Simulation summary

Q: What does DFT-r2SCAN give for a (213̄1)-oriented surface of willemite-type Zn₂GeO₄ (top layer Zn, then Zn and O)?
A: The displacement of surface zinc atoms away from the middle of the slab is -0.93 angstrom.

Q: What does r²SCAN+rVV10 give for a (0001)-oriented surface of PtSe₂ [R3̄m] (top layer Se, then Pt, Se and Se)?
A: The displacement of surface selenium atoms away from the middle of the slab is 0.03 angstrom.

Task: estimate the r²SCAN+rVV10 result for a (011)-oriented surface of K₃AsS₄ [Pnma] (top layer a half layer of S, then S).
Answer: displacement of surface sulfur atoms away from the middle of the slab 0.15 angstrom

Task: estimate the r²SCAN+rVV10 result for a (0001)-oriented surface of Cs₂CeCl₆ [P3̄m1] (top layer Cs, then 3 Cl).
Answer: displacement of surface cesium atoms away from the middle of the slab -0.15 angstrom

Task: estimate the DFT-r2SCAN result for a (213̄0)-oriented surface of wurtzite GaAs [P6₃mc] (top layer GaAs, then GaAs).
Answer: displacement of surface gallium atoms away from the middle of the slab -0.53 angstrom and displacement of surface arsenic atoms away from the middle of the slab 0.19 angstrom

Q: What does r²SCAN+U give for a (010)-oriented surface of NaCaMn₂(HPO₄)₂(PO₄) [C2/c] (top layer Na, then a half layer of H₄O₄ and 2 O)?
A: The displacement of surface sodium atoms away from the middle of the slab is -0.43 angstrom.

Q: What does DFT-r2SCAN give for the (110) surface of ScZn12 [I4/mmm] (ending in half a plane of Zn over 2 Zn and 2 Zn)?
A: The displacement of surface zinc atoms away from the middle of the slab is 0.00 angstrom.

Q: What does DFT-r2SCAN give for a (0001)-oriented surface of CaAuP [P6₃/mmc] (top layer a half layer of Ca, then AuP)?
A: The displacement of surface calcium atoms away from the middle of the slab is -0.41 angstrom.